BaAu2GaAl (No. 129) | DFT (PBEsol) | heat of formation: -0.61 eV/atom
beta-selenium dioxide, Fe replacing Se (site 2 of 2), 1 of 8 replaced | revM06 | calculated widest band gap in the vicinity of the Fermi level: 3.893 eV | calculated HOMO-LUMO gap: 3.893 eV | cell spin magnetic moment: 4 μ_B | maximum atom-resolved spin moment: 3.634 μ_B
ZrCuSiP (P4/nmm), (100) surface, 7.1 Å film | PET-OMat-S (machine-learned potential) | surface energy: 1.73 J/m2
Ta2NbCN2 (No. 156), (11-20) facet, t_film = 4.4 Å | HSE06 hybrid DFT | density of states within about 0.2 eV of the Fermi energy: 0.613 states/eV per atom
BaTiF5 (No. 15), neutral F monovacancy (site 1 of 3), supercell of 42 atoms | r2SCAN meta-GGA | mean outward relaxation of the nearest neighbours around the defect: -0.046 Å | maximum host-atom displacement: 0.214 Å
AuCuSeS3 (No. 11), (001) facet, t_film = 7.6 Å | r2SCAN+rVV10 | surface energy: 0.41 J/m2
Ga2TeS, neutral S monovacancy in a sheet, supercell of 48 atoms | HISS (remark: doubtful) | ionization potential: 5.35 eV
BaSrCo4O6 (No. 12) | HSE06 hybrid DFT | maximum atom-resolved spin moment: 0.930 μ_B
In4BSb5 (No. 8), neutral Sb monovacancy (next to 1 B), 30-atom supercell, referenced to the pure elements | r2SCAN meta-GGA | formation enthalpy: 2.16 eV
CaLa2RuO6 (No. 14), Ag replacing Ca, 1 of 4 replaced | PBEsol+SOC (remark: doubtful: the moment doesn't fit the electron count, so bands are partly filled on this k-mesh) | cell spin magnetic moment: 8.881 μ_B | maximum atom-resolved spin moment: 1.602 μ_B | maximum on-site orbital magnetic moment (absolute value): 0.076 μ_B
WMoAl2N4 (P3m1), (11-20) surface, 6.0 Å film | TASK | ionization potential: 3.66 eV
PtCu4Ga (No. 164), (10-10) facet, t_film = 14.4 Å | r2SCAN meta-GGA | density of states within about 0.2 eV of the Fermi energy: 0.294 states/eV per atom